[hybrid DFT (HSE06)] 3C-silicon carbide (F4̄3m), Mn interstitial, +2 charge state with 5 unpaired e⁻: distance from Mn to C (the 4 nearest C) = 1.95 Å, stretching force constant between Mn and C (the 4 nearest C) = 13.1 eV/Å², distance from Mn to Si (the 6 nearest Si) = 2.34 Å, stretching force constant between Mn and Si (the 6 nearest Si) = 8.3 eV/Å²